F⁻-mediated splitting of MoO2(OH)-OMoO2OH (MoO3 model cluster) at its Mo–O bond under aqueous conditions, with 3 extra explicit water molecules and 1 M etchant, route where the new group first attaches to the metal by ωB97M-V/SMD//B3LYP-D4 (remark: this method missed its lab check; the vibrations don't confirm a saddle; includes the metal's uptake of water; the metal may hold too few waters; forms with a further bridge, which can be much lower, were left out) => E_el(TS2, Mo–O cleavage) − E_el(separated reactants) -87.6 kJ mol⁻¹
aqueous cleavage of the Ge-H bond of GeH(GeH3)2-H (a cluster model of germanium) by water (helped by ethylenediamine), microsolvated by 3 extra waters, 1 mol/L etchant, associative route by ωB97M-V/SMD//B3LYP-D4 (remark: this method missed its lab check; no saddle was found, so a constrained structure stands in for it) => E_el(TS2, Ge–H cleavage) − E_el(separated reactants) 106.1 kJ mol⁻¹